Calculated properties

We ran DFT (PBE) on Ca2 O6 Re1 Ti1 (Fm-3m, #225) and found that its theoretical band gap is 0.00 eV.